Calculated properties

According to r²SCAN, monoclinic K4(H6TeO6)(P4O12)·2H2O (C2/c) has a distance to the next valence band of 0.00 eV.
At the r2SCAN+rVV10 level, tetragonal K3AuBr2 (I4/mmm) shows a distance to the next valence band of 0.88 eV.
At the r2SCAN+rVV10 level, monoclinic SrAl2SnS6 (C2/c) shows a distance to the next valence band of 0.00 eV.
At the r²SCAN level, monoclinic CsAu2F7 (C2/c) shows a distance to the next valence band of 0.00 eV.
According to r2SCAN+rVV10, monoclinic C3H11AlOSi (C2/c) has a distance to the next valence band of 0.04 eV.
At the r2SCAN+rVV10 level, monoclinic HgCdPCl2 (C2/m) shows a distance to the next valence band of 0.42 eV.
At the r²SCAN level, rhombohedral RbLiB2Cl8 (R-3) shows a distance to the next valence band of 0.00 eV.
At the r2SCAN+rVV10 level, orthorhombic V(SO4)F3 (Pbcn) shows a distance to the next valence band of 0.00 eV.
According to r²SCAN, monoclinic PbHClF2 (P21/m) has a distance to the next valence band of 0.00 eV.
According to r2SCAN+rVV10, orthorhombic Ba2MgBiSb (Cmc21) has a distance to the next valence band of 0.02 eV.
At the r²SCAN level, tetragonal CsNa2Cd2F7 (I4/mmm) shows a distance to the next valence band of 0.00 eV.
According to r2SCAN+rVV10, Tl2HfBr2Cl4 (C2/m) has a distance to the next valence band of 0.04 eV.
At the r2SCAN+rVV10 level, monoclinic PON3H6 (P21/c) shows a distance to the next valence band of 0.00 eV.
According to r²SCAN, trigonal SrBe2As2 (P-3m1) has a distance to the next valence band of 0.00 eV.
According to r2SCAN+rVV10, cubic Ba2AgBi (Fm-3m) has a distance to the next valence band of 1.31 eV.
According to r2SCAN+rVV10, monoclinic germanium dichloride (GeCl2) (C2/c) has a distance to the next valence band of 0.49 eV.